tetragonal CsMgBi (P4/nmm), temperature: 300, doping: 20 by a constant relaxation time in r2SCAN with spin-orbit coupling → thermopower at room temperature for electron doping of 10²⁰ cm⁻³ within the constant scattering time approximation -60 μV K⁻¹, thermopower at room temperature for hole doping of 10²⁰ cm⁻³ within the constant scattering time approximation 64 μV K⁻¹
tetragonal Tl2CdSnSe4 (I-42m), temperature: 300, doping: 20 by a constant relaxation time in r2SCAN with spin-orbit coupling → thermopower at room temperature for electron doping of 10²⁰ cm⁻³ within the constant scattering time approximation -82 μV K⁻¹, thermopower at room temperature for hole doping of 10²⁰ cm⁻³ within the constant scattering time approximation 77 μV K⁻¹
monoclinic Ag2Te, temperature: 300, doping: 20 by a constant relaxation time in r2SCAN with spin-orbit coupling → thermopower at room temperature for electron doping of 10²⁰ cm⁻³ within the constant scattering time approximation -69 μV K⁻¹, thermopower at room temperature for hole doping of 10²⁰ cm⁻³ within the constant scattering time approximation 96 μV K⁻¹
orthorhombic BaCaSn (Pnma), temperature: 300, doping: 20 by a constant relaxation time in r2SCAN with spin-orbit coupling → thermopower at room temperature for electron doping of 10²⁰ cm⁻³ within the constant scattering time approximation -59 μV K⁻¹, thermopower at room temperature for hole doping of 10²⁰ cm⁻³ within the constant scattering time approximation 172 μV K⁻¹